DFT results

Li2La2Sn3Se10 (space group I4/mmm), P = 4 GPa
functional: PBE
theoretical band gap: 0.00 eV

SrPdO2 (space group P4/mmm), fixed BaPdO2 cell
functional: PBEsol
bulk modulus: 74 GPa